With SevenNet-0 (machine-learned potential), we obtain for Ba2 Cr2 Cu2 S5 Te1 in Pm an aggregate shear-wave velocity V_S of 2.124 km s⁻¹ and an elastic Debye temperature θ_D of 251.1 K.